Calculated properties

optB88-vdW gives GeSSe (P2$_{1}$/m, no. 11) a DOS within ~0.2 eV of E$_{F}$ of 0.140 states/eV per atom.

PBE predicts that Al$_{2}$CoRu (P4/mmm, no. 123) (-1% uniaxial strain along [110]) has a DOS within ~0.2 eV of E$_{F}$ of 0.562 states/eV per atom and an avg. Fermi velocity v$_{F}$ of 4.239 10⁵ m/s.

LDA predicts that Ge2Al2S5 (P-3m1) (remark: doubtful) has a DOS within ~0.2 eV of E$_{F}$ of 0.052 states/eV per atom.

PBEsol predicts that W$_{2}$TaN$_{3}$ (R32, no. 155) has a DOS within ~0.2 eV of E$_{F}$ of 0.440 states/eV per atom.

RPBE predicts that alpha′-InAg$_{3}$ (+1.5% biaxial strain in the (110) plane, other dimensions held) has a DOS within ~0.2 eV of E$_{F}$ of 0.293 states/eV per atom and an avg. Fermi velocity v$_{F}$ of 12.33 10⁵ m/s.

LDA predicts that Al$_{4}$Ni$_{2}$NbTa (Cm, no. 8) (at 2.5 GPa) has a DOS within ~0.2 eV of E$_{F}$ of 0.745 states/eV per atom.

r2SCAN predicts that SnGe$_{6}$C (P3m1, no. 156) (+3% uniaxial strain along [0001]) has a DOS within ~0.2 eV of E$_{F}$ of 0.049 states/eV per atom, an elastic strain energy of 9.972 meV/atom and a uniaxial stress (tension positive) of 5.058 GPa.

PBE predicts that HfZr2TiN4 (Pmm2) (+1% uniaxial strain along [100]) has a DOS within ~0.2 eV of E$_{F}$ of 0.293 states/eV per atom, an elastic strain energy of 1.426 meV/atom and a uniaxial stress (tension positive) of 4.096 GPa.

vdW-DF2 predicts that IrRhCo2 (R-3m) (+2.25% shear strain between [0001] and [1-100]) has a DOS within ~0.2 eV of E$_{F}$ of 1.575 states/eV per atom, an avg. Fermi velocity v$_{F}$ of 3.108 10⁵ m/s, a spin polarization near the Fermi level of -32.73 %, a highest spin moment of any atom of 1.878 Bohr magnetons, an elastic strain energy of 1.470 meV/atom and a shearing stress (τ) of 1.553 GPa.

PBE predicts that a sheet of ReSeTe has a DOS within ~0.2 eV of E$_{F}$ of 0.866 states/eV per atom.

r2SCAN gives Hf4ZrN5 (Immm) (+1% biaxial strain in the (001) plane) a DOS within ~0.2 eV of E$_{F}$ of 0.283 states/eV per atom, an elastic strain energy of 3.520 meV/atom and a direction-averaged in-plane stress σ$_{ip}$ (positive for tension) of 5.135 GPa.

WC gives AuCu3-type ScIn3 (Pm-3m) a DOS within ~0.2 eV of E$_{F}$ of 0.515 states/eV per atom.

PBEsol predicts that AgAuNi$_{2}$ (Pmm2, no. 25) (-3% uniaxial strain along [100], other dimensions held) (remark: doubtful) has a DOS within ~0.2 eV of E$_{F}$ of 1.135 states/eV per atom and a spin polarization near the Fermi level of -52.17 %.

PW91 gives AlZn (R-3m, no. 166) (on the lattice of CdAl) a DOS within ~0.2 eV of E$_{F}$ of 0.412 states/eV per atom and an avg. Fermi velocity v$_{F}$ of 12.52 10⁵ m/s.

r²SCAN+D3(BJ) predicts that HfWS$_{4}$ (P-6m2, no. 187) has a DOS within ~0.2 eV of E$_{F}$ of 0.201 states/eV per atom.

PBEsol predicts that NiPdPt$_{2}$Si$_{4}$ (Pm, no. 6) has a DOS within ~0.2 eV of E$_{F}$ of 0.278 states/eV per atom.

WC predicts that BiSnSbSe$_{4}$ (R3m, no. 160) (+2% uniaxial strain along [0001], other dimensions held) has a DOS within ~0.2 eV of E$_{F}$ of 0.387 states/eV per atom.

r2SCAN gives GaCa$_{3}$ (Fm-3m, no. 225) (at 4 GPa) a DOS within ~0.2 eV of E$_{F}$ of 0.700 states/eV per atom and an avg. Fermi velocity v$_{F}$ of 3.570 10⁵ m/s.

LDA predicts that C40 niobium disilicide has a DOS within ~0.2 eV of E$_{F}$ of 0.388 states/eV per atom.

LDA gives InSe (F-43m) a DOS within ~0.2 eV of E$_{F}$ of 0.593 states/eV per atom and an avg. Fermi velocity v$_{F}$ of 4.818 10⁵ m/s.

PBEsol gives FeMnGe (P6$_{3}$/mmc, no. 194) (-1% biaxial strain in the (0001) plane) a DOS within ~0.2 eV of E$_{F}$ of 0.807 states/eV per atom, a spin polarization near the Fermi level of -5.12 %, a highest spin moment of any atom of 2.178 Bohr magnetons, an elastic strain energy of 3.888 meV/atom and a direction-averaged in-plane stress σ$_{ip}$ (positive for tension) of -5.468 GPa.

PBE gives Ti$_{4}$TaC$_{5}$ (R-3m, no. 166) (+1.5% biaxial strain in the (0001) plane) a DOS within ~0.2 eV of E$_{F}$ of 0.214 states/eV per atom.

PBE predicts that HfZrN$_{2}$ (P4/mmm, no. 123) has a DOS within ~0.2 eV of E$_{F}$ of 0.312 states/eV per atom and an avg. Fermi velocity v$_{F}$ of 10.12 10⁵ m/s.

PBEsol predicts that MoTiN$_{2}$ (Pmm2, no. 25) (remark: doubtful) has a DOS within ~0.2 eV of E$_{F}$ of 0.080 states/eV per atom.